WC predicts that MoRu$_{2}$Ni (No. 187) (at 6 gigapascals) has an atomic volume of 13.0 Å3/atom.
r²SCAN+rVV10+SOC predicts that WAl$_{2}$ (No. 63) (at 3 gigapascals) has an atomic volume of 14.7 Å3/atom.